Calculated properties

crystal, case, theory, largest ∠O–Mo–O [degrees]
gaseous MoO2Cl(OH), name: chloro(hydroxo)dioxomolybdenum, ωB97X-D3(BJ), 110